DFT results

Calculations on MoNNb (space group No. 157) with DFT (PBEsol) yield a bulk modulus B0 of 294 GPa.
Calculations on cobalt distannide (CoSn2) (space group No. 225) with PET-OMAD-S (machine-learned potential) yield a bulk modulus B0 of 102 GPa.
With HSE06 hybrid DFT, we obtain for In2LuZr3 (space group No. 164) a bulk modulus B0 of 90 GPa.
Calculations on AuInLiY (space group No. 216) with DFT-LDA yield a bulk modulus B0 of 93 GPa.
Calculations on YLuO3 (space group R32) with DFT (PBEsol) yield a bulk modulus B0 of 154 GPa.
With DFT (PBEsol), we obtain for B2PdTi2 (space group No. 65) a bulk modulus B0 of 216 GPa.
With DFT (PBEsol), we obtain for Mn2Pb2S3Te (space group No. 6) (remark: not the ground state) a bulk modulus B0 of 42 GPa.
With DFT (PBEsol), we obtain for Mg7Sn (space group Fm-3m) a bulk modulus B0 of 40 GPa.
Calculations on Li2GaAlO4 (space group I-4) with DFT (PBEsol) yield a bulk modulus B0 of 96 GPa.
Calculations on Fe2Ga3Mn (space group No. 65) with DFT (PBEsol) yield a bulk modulus B0 of 146 GPa.
Calculations on Al2CoFe (space group No. 225) (under 5 GPa) with r2SCAN meta-GGA yield a bulk modulus B0 of 219 GPa.
With PET-OMat-S (machine-learned potential), we obtain for Ag2GeHgTe4 (space group No. 121) a bulk modulus B0 of 37 GPa.
With PET-OMat-S (machine-learned potential), we obtain for BaBiO6Sb (space group No. 149) a bulk modulus B0 of 76 GPa.
With PET-OMAD-S (machine-learned potential), we obtain for Ca2PdSn (space group P4/mmm) a bulk modulus B0 of 47 GPa.
Calculations on OPScZn (space group No. 129) with PET-OMAD-S (machine-learned potential) yield a bulk modulus B0 of 90 GPa.
With SevenNet-l3i5 (machine-learned potential), we obtain for Y2Pt6B (space group Fm-3m) (remark: doubtful: the cell is unstable against strain in DFT) a bulk modulus B0 of 180 GPa.
With r2SCAN meta-GGA, we obtain for Ga5Nb2Zn (space group No. 65) a bulk modulus B0 of 137 GPa.
Calculations on ZnHgSe2 (space group Cm) with Stillinger-Weber (force field) yield a bulk modulus B0 of 59 GPa.
With SevenNet-l3i5 (machine-learned potential), we obtain for Ba2CaCdSe4 (space group No. 10) a bulk modulus B0 of 42 GPa.
With PET-OMat-S (machine-learned potential), we obtain for Al3CuLa3Si2 (space group No. 189) a bulk modulus B0 of 72 GPa.
With SG4, we obtain for GeMg2P4Si (space group No. 82) a bulk modulus B0 of 73 GPa.
Calculations on Al2MoNi (space group No. 123) with SevenNet-l3i5 (machine-learned potential) (remark: doubtful: it relaxed to a cell whose proportions differ from the given one's by over 8%) yield a bulk modulus B0 of 159 GPa.
Calculations on FeNiPd7 (space group No. 42) with DFT (PBEsol) yield a bulk modulus B0 of 203 GPa.
With BEEF-vdW, we obtain for Cd4MgSe5 (space group No. 119) a bulk modulus B0 of 42 GPa.